DFT results

According to HSE06, a threefold-coordinated Si atom bonded to one Ge, one O and one Si near the interface of SiO2 with Si0.5Ge0.5(001) pseudomorphically strained to Si (0.7 Å into the Si0.5Ge0.5 from interface 2, total charge 0, reaction: Si-H + H2O → Si-OH + H2) (remark: one path at one site in one model; the bonds that change differ from those named; an end point may not be fully relaxed; not checked against measurements) has an energy of the initial state relative to the neutral passivated site alone and H2O in the gas of 0.40 eV, an energy of the transition state relative to the neutral passivated site alone and H2O in the gas of 2.04 eV and an energy of the final state relative to the neutral passivated site alone and H2O in the gas of 0.56 eV.